At the r²SCAN level, HfCoRhGa (space group F-43m) shows a magnitude of ms(Co) with SOC of 1.41 μ_B. According to r2SCAN+U+rVV10, Li2TlCrBr6 (space group R3) has a magnitude of ms(Cr) with SOC of 2.93 μ_B and a total spin moment (SOC included) of 3.00 μB per formula unit. At the r2SCAN+U level, Ca2HfVO6 (space group C2/m) shows a magnitude of ms(V) with SOC of 0.78 μ_B. At the r²SCAN level, BaLaIrO6 (space group P312) shows a magnitude of ms(Ir) with SOC of 0.70 μ_B and a total spin moment (SOC included) of 1.87 μB per formula unit.